Calculated properties

Task: estimate the DFT (r2SCAN) result for ordered Sn0.5Ge0.5Te [Pm].
Answer: crystal density 5.97 g/cc, E_hull (compound itself excluded from the hull) 34 meV/atom and E_coh per atom 3.04 eV per atom

Q: What does hybrid DFT (HSE06) give for YAlO3 [Pnma]?
A: The minimum vertical separation between the two lowest conduction bands near the CBM (HSE06, up to 5 eV) is 0.12 eV.

Task: estimate the HSE06, as a correction to r²SCAN result for the (210) facet of BeAl2SiN4 [Pc].
Answer: E_vac − E_VBM (HSE06) 6.95 eV and E_vac − EC (HSE06) 0.52 eV

Q: What does DFT (r2SCAN) give for Ba3Si4P6 [P21/m]?
A: The calculated Eg is 0.69 eV.

Q: What does DFT (r2SCAN) give for the scandium hafnium gallium germanide ScHfGaGe3 [Amm2]?
A: The V/N is 17.9 Å^3/atom.

Q: What does DFT (r2SCAN) give for the cerium manganese ruthenium germanide CeMnRuGe2 [I-4m2]?
A: The crystal density is 8.03 g/cc, the E_hull (compound itself excluded from the hull) is 7 meV/atom, the E_coh per atom is 4.90 eV per atom and the Fermi-level density of states is 0.48 per eV per atom.

Task: estimate the DFT (r2SCAN) result for the (01-12) surface of Rb3NaRu2O8 [P-3m1].
Answer: surface formation energy 0.31 J/m2

Q: What does DFT (r2SCAN) give for a neutral O vacancy in LaBiO3 [R3c]?
A: The total magnetic moment change ΔM upon vacancy formation is 0.00 Bohr magnetons.

Q: What does DFT (r2SCAN) give for a neutral oxygen monovacancy (V_{O}) in lanthanum tin oxide La5Sn2O12 [C2/m]?
A: The total magnetic moment change ΔM upon vacancy formation is -2.59 Bohr magnetons.

Q: What does DFT (r2SCAN) give for Ba24Nb15O60(SeO4) [R3m]?
A: The crystal density is 5.32 g/cc, the E_hull (compound itself excluded from the hull) is 37 meV/atom and the E_coh per atom is 6.25 eV per atom.

Task: estimate the DFT (r2SCAN) result for the Fe-Co-Ni compound FeCoNi3 [Cmcm].
Answer: crystal density 8.93 g/cc, E_hull (compound itself excluded from the hull) 25 meV/atom, E_coh per atom 4.75 eV per atom and Fermi-level density of states 0.60 per eV per atom

Task: estimate the DFT (r2SCAN) result for a neutral S vacancy in Cu2In2TeS3 [C2] (S-rich).
Answer: E_f 2.15 eV

Q: What does hybrid DFT (HSE06) give for the gallium vanadium oxide Ga2VO4 [Imma]?
A: The magnetic moment is 0.00 μB/atom.

Task: estimate the DFT (r2SCAN) result for Hf5NiAl3 [P63/mcm].
Answer: elongation of the equilibrium morphology 1, flatness of the equilibrium crystal habit 1.06, Wulff-shape surface energy Σγ_hkl A_hkl/ΣA_hkl 1.83 J/m2, 5 nm particle formation energy -0.061 eV per atom and particle sphericity from the Wulff construction 0.97

Q: What does DFT (r2SCAN) give for BaGeN2 [Pbca]?
A: The magnetic moment is 0.00 μB/atom.

Q: What does r²SCAN+rVV10 give for ZnGaAsS [R3m]?
A: The formation energy is -0.67 eV per atom.

Q: What does DFT (r2SCAN) give for the (001) facet of Ti-Nb-Rh compound Ti6NbRh5 [Immm]?
A: The work function Φ is 4.37 eV.

Q: What does DFT (r2SCAN) give for Ni2Co3O8 [C2/m]?
A: The V/N is 9.2 Å^3/atom.

Q: What does hybrid DFT (HSE06) give for Cu2HgSnTe3S [Cm]?
A: The calculated Eg^dir is 0.41 eV.

Q: What does hybrid DFT (HSE06) give for CdAl4As4Se [R3m]?
A: The calculated Eg^dir is 2.37 eV.

Task: estimate the r²SCAN+rVV10 result for the (111) facet of ferroelectric orthorhombic HfO2.
Answer: surface formation energy 1.70 J/m2

Q: What does r²SCAN+rVV10 give for the barium tungsten oxide Ba3W2O9 [R-3c]?
A: The magnetic moment is 0.00 μB/atom.

Task: estimate the DFT (r2SCAN) result for Ag2MgGeS4 [I-4].
Answer: V/N 22.4 Å^3/atom

Q: What does DFT (r2SCAN) give for the hafnium zirconium nitride Hf2ZrN [Cmmm]?
A: The shear modulus is 81 GPa and the Young modulus is 204 GPa.